Relaxed structures from a DFT study of the aqueous oxidation of the Si-H bond of Si(SiH3)3-H (a cluster model of silicon) by HO2⁻; 1 further explicit water, multistep oxidation

They can include metastable forms and fragments. Learned potentials proposed many of the starting structures.

The reactants' complex (13 H, 3 O and 4 Si atoms, charge -1, singlet), relaxed in B3LYP-D4 in a continuum of water:
20
pbc="F F F"
Si 1.602 -1.368 -1.158
Si 1.039 -0.604 0.983
Si -1.236 -0.854 1.415
Si 1.723 1.623 1.248
H 1.831 -1.407 1.976
O -0.746 0.56 -0.825
O -1.236 1.915 -0.557
O -2.59 -0.475 -2.286
H 2.649 -2.429 -1.097
H 0.431 -1.959 -1.858
H 2.145 -0.272 -2.003
H -1.955 0.438 1.595
H -1.939 -1.713 0.43
H -1.423 -1.551 2.732
H 3.021 1.689 1.978
H 0.741 2.416 2.035
H 1.919 2.298 -0.061
H -1.644 1.825 0.323
H -2.484 -0.072 -3.159
H -1.849 -0.058 -1.71

The products' complex (13 H, 3 O and 4 Si atoms, charge -1, singlet), relaxed in B3LYP-D4 in a continuum of water:
20
pbc="F F F"
Si 0.634 1.088 -2.524
Si 0.1 0.167 -0.415
Si -0.17 -2.15 -0.798
Si 2.087 0.34 0.854
H -2.852 -1.29 1.652
O -1.179 0.851 0.293
O -3.183 -0.727 0.938
O -0.759 2.03 2.609
H -0.486 0.946 -3.499
H 1.825 0.416 -3.12
H 0.948 2.543 -2.436
H 1.049 -2.731 -1.433
H -1.318 -2.448 -1.701
H -0.405 -2.904 0.468
H 3.217 -0.35 0.166
H 2.507 1.755 1.07
H 1.948 -0.283 2.203
H -0.633 1.31 3.244
H -0.921 1.568 1.728
H -2.408 -0.129 0.701

An intermediate (13 H, 3 O and 4 Si atoms, charge -1, singlet), relaxed in B3LYP-D4 in a continuum of water:
20
pbc="F F F"
Si 1.175 0.72 -1.759
Si -0.266 0.613 0.084
Si -2.577 0.741 -0.287
Si 0.6 0.665 2.272
H -0.245 2.203 0.118
O -0.235 -1.308 0.23
O -0.698 -1.97 -0.988
O 2.27 -2.314 0.469
H 1.658 -0.57 -2.334
H 2.398 1.496 -1.395
H 0.538 1.473 -2.882
H -2.872 1.498 -1.54
H -3.322 -0.55 -0.388
H -3.226 1.508 0.819
H 0.852 -0.621 2.985
H 1.896 1.407 2.269
H -0.325 1.453 3.14
H -1.612 -2.209 -0.759
H 2.637 -2.294 -0.427
H 1.354 -1.943 0.373
